Calculated properties

r2SCAN+rVV10 predicts that TlZnInBr4 (space group P21/m) has a zz component of the Tl electric-field-gradient tensor in its principal axis system of -7.92 ×10²¹ V/m², an EFG asymmetry (Tl) of 0.78, a zz component of the Zn electric-field-gradient tensor in its principal axis system of 0.93 ×10²¹ V/m², an EFG asymmetry (Zn) of 0.64, a Zn quadrupolar coupling magnitude of 2.76 MHz and a highest NQR transition frequency for Zn of 0.774 MHz.

r2SCAN predicts that ScMo2 (space group P63/mmc) has a zz component of the Sc electric-field-gradient tensor in its principal axis system of 0.34 ×10²¹ V/m², an EFG asymmetry (Sc) of 0.00, a Sc quadrupolar coupling magnitude of 1.79 MHz and a highest NQR transition frequency for Sc of 0.383 MHz.

r2SCAN gives NbPSe (space group Immm) a zz component of the Nb electric-field-gradient tensor in its principal axis system of -7.21 ×10²¹ V/m², an EFG asymmetry (Nb) of 0.37, a Nb quadrupolar coupling magnitude of 55.8 MHz, a highest NQR transition frequency for Nb of 9.20 MHz, a zz component of the P electric-field-gradient tensor in its principal axis system of 8.06 ×10²¹ V/m² and an EFG asymmetry (P) of 0.02.

r2SCAN gives V2Ru5P (space group Pbam) a zz component of the V electric-field-gradient tensor in its principal axis system of -2.64 ×10²¹ V/m², an EFG asymmetry (V) of 0.69, a V quadrupolar coupling magnitude of 3.32 MHz, a highest NQR transition frequency for V of 0.675 MHz, a zz component of the P electric-field-gradient tensor in its principal axis system of 3.62 ×10²¹ V/m² and an EFG asymmetry (P) of 0.08.

r2SCAN+U predicts that SrCa7Mn6Cr2O23 (space group P1) has a zz component of the Sr electric-field-gradient tensor in its principal axis system of 10.4 ×10²¹ V/m², an EFG asymmetry (Sr) of 0.38, a Sr quadrupolar coupling magnitude of 76.9 MHz and a highest NQR transition frequency for Sr of 12.7 MHz.

r2SCAN+rVV10 gives CsRbMoS4 (space group P21/m) a zz component of the Cs electric-field-gradient tensor in its principal axis system of 2.41 ×10²¹ V/m², an EFG asymmetry (Cs) of 0.82, a Cs quadrupolar coupling magnitude of 0.200 MHz, a highest NQR transition frequency for Cs of 0.040 MHz, a zz component of the Rb electric-field-gradient tensor in its principal axis system of 2.74 ×10²¹ V/m² and an EFG asymmetry (Rb) of 0.98.

r2SCAN predicts that Co6Zn2CN (space group P4/mmm) has a zz component of the Zn electric-field-gradient tensor in its principal axis system of -0.03 ×10²¹ V/m², a zz component of the C electric-field-gradient tensor in its principal axis system of -0.13 ×10²¹ V/m², an EFG asymmetry (C) of 0.00, a zz component of the N electric-field-gradient tensor in its principal axis system of 0.10 ×10²¹ V/m², an EFG asymmetry (N) of 0.00 and a N quadrupolar coupling magnitude of 0.051 MHz.

r2SCAN+rVV10 gives C12H12BIN8Pb (space group P-1) a zz component of the I electric-field-gradient tensor in its principal axis system of 18.4 ×10²¹ V/m², an EFG asymmetry (I) of 0.36, an I quadrupolar coupling magnitude of 307 MHz and a highest NQR transition frequency for I of 89.9 MHz.

r2SCAN predicts that Zr2PdAl3 (space group R-3m) has a zz component of the Zr electric-field-gradient tensor in its principal axis system of 1.20 ×10²¹ V/m², an EFG asymmetry (Zr) of 0.00, a Zr quadrupolar coupling magnitude of 5.10 MHz, a highest NQR transition frequency for Zr of 1.53 MHz, a zz component of the Pd electric-field-gradient tensor in its principal axis system of 3.65 ×10²¹ V/m² and an EFG asymmetry (Pd) of 0.00.

r2SCAN predicts that Pd4BiAs3 (space group Imm2) has a zz component of the Bi electric-field-gradient tensor in its principal axis system of -16.1 ×10²¹ V/m², an EFG asymmetry (Bi) of 0.68, a Bi quadrupolar coupling magnitude of 164 MHz and a highest NQR transition frequency for Bi of 26.3 MHz.

r2SCAN predicts that Ca3Ni2 (space group Cmmm) has a zz component of the Ni electric-field-gradient tensor in its principal axis system of 1.22 ×10²¹ V/m², an EFG asymmetry (Ni) of 0.48, a Ni quadrupolar coupling magnitude of 4.78 MHz and a highest NQR transition frequency for Ni of 2.48 MHz.

r2SCAN+U+rVV10 gives K2MgMnCl6 (space group R-3m) a zz component of the Mg electric-field-gradient tensor in its principal axis system of -0.073 ×10²¹ V/m², an EFG asymmetry (Mg) of 0.03, a Mg quadrupolar coupling magnitude of 0.350 MHz and a highest NQR transition frequency for Mg of 0.105 MHz.

r2SCAN predicts that Mg2Ni6BC (space group Fm-3m) has a zz component of the C electric-field-gradient tensor in its principal axis system of 0.00 ×10²¹ V/m².

r2SCAN predicts that AgInMoO5 (space group C2/c) has a zz component of the Mo electric-field-gradient tensor in its principal axis system of 4.33 ×10²¹ V/m², an EFG asymmetry (Mo) of 0.27, a Mo quadrupolar coupling magnitude of 2.30 MHz and a highest NQR transition frequency for Mo of 0.682 MHz.

r2SCAN+U predicts that Ba2La3Cr3Ti2O15 (space group Cmmm) has a zz component of the Ba electric-field-gradient tensor in its principal axis system of -2.65 ×10²¹ V/m², an EFG asymmetry (Ba) of 0.66, a Ba quadrupolar coupling magnitude of 15.1 MHz, a highest NQR transition frequency for Ba of 8.08 MHz, a zz component of the Ti electric-field-gradient tensor in its principal axis system of -0.81 ×10²¹ V/m² and an EFG asymmetry (Ti) of 0.87.

r2SCAN+U+rVV10 predicts that Co(NO3)2·2H2O (space group P21/c) has a zz component of the Co electric-field-gradient tensor in its principal axis system of 10.0 ×10²¹ V/m², an EFG asymmetry (Co) of 0.74, a Co quadrupolar coupling magnitude of 102 MHz, a highest NQR transition frequency for Co of 20.5 MHz, a zz component of the N electric-field-gradient tensor in its principal axis system of -0.78 ×10²¹ V/m² and an EFG asymmetry (N) of 0.85.